{"formula": "F6 Na1 Rb2 Ru1", "sg": "Fm-3m", "xc": "r2SCAN meta-GGA", "Na NQCC (absolute value) [MHz]": 0.493, "highest Na NQR frequency [MHz]": 0.246, "principal component of the electric field gradient at the ruthenium site [×10²¹ V/m²]": -23.8, "Ru quadrupolar asymmetry parameter η_Q": 0.00, "Ru NQCC (absolute value) [MHz]": 265, "highest Ru NQR frequency [MHz]": 79.6}